Simulation summary

## reaction H2* → 2 H* on Si-terminated C49-TiSi2(021) (axes a < c < b)
rev-vdW-DF2 results
remark: DFT didn't follow the whole path
dTS(H–H) of the breaking bond: 0.77 Å
modulus of the imaginary harmonic frequency of the transition structure on a rigid slab: 297 cm^-1
net QTAIM charge on the adsorbate in the transition state: -0.04 e
zero-point vibrational energy correction to the forward reaction barrier: 0.04 eV

## the reaction H2* → 2 H* on Mo(110)
rev-vdW-DF2 results
remark: it probably has a faster way to split
dTS(H–H) of the breaking bond: 1.02 Å
modulus of the imaginary harmonic frequency of the transition structure on a rigid slab: 636 cm^-1
net QTAIM charge on the adsorbate in the transition state: -0.30 e
zero-point vibrational energy correction to the forward reaction barrier: -0.08 eV